Simulation summary

At the DFT-PBEsol level, rhombohedral Zr2Ni3Ir (space group R-3m, #166) shows a ΔH_f of -0.6 eV per atom.

At the hybrid DFT (HSE06) level, La2CuSi (space group R3m) (remark: doubtful: it includes the strain energy of another functional's geometry) shows a ΔH_f of -0.4 eV per atom.

According to DFT-PBEsol, orthorhombic K2CuSb (space group Cmcm, #63) has a ΔH_f of -0.3 eV per atom.

At the hybrid DFT (HSE06) level, a freestanding sheet of monoclinic WSnS2Se2 (space group Cm, #8) (1 ML) (remark: doubtful: it includes the strain energy of another functional's geometry) shows a ΔH_f of -0.2 eV per atom.

According to PET-OMAD-S (machine-learned potential), orthorhombic Zr3CAs (space group Cmcm, #63) has a ΔH_f of -1.1 eV per atom.

According to PET-OMAD-S (machine-learned potential), tetragonal ZrTa2C3 (space group I4/mmm, #139) has a ΔH_f of -0.8 eV per atom.

According to r²SCAN+rVV10, monoclinic Sn4O3Se3Te2 (space group Pm, #6) has a ΔH_f of -0.7 eV per atom.

According to rev-vdW-DF2, trigonal ZrMoWO8 (space group P3m1, #156) has a ΔH_f of -2.6 eV per atom.

At the DFT-PBEsol level, ZrScPd16 (space group C2/m) shows a ΔH_f of -0.4 eV per atom.

At the DFT (LDA) level, Sr5SnS6 (space group C2/m) (remark: doubtful: it includes the strain energy of another functional's geometry) shows a ΔH_f of -2.1 eV per atom.

According to DFT (r2SCAN), triclinic HfZr4N (space group P-1, #2) has a ΔH_f of -0.7 eV per atom.

At the hybrid DFT (HSE06) level, trigonal NaLiCuF6 (space group P312, #149) (remark: doubtful: it includes the strain energy of another functional's geometry) shows a ΔH_f of -1.9 eV per atom.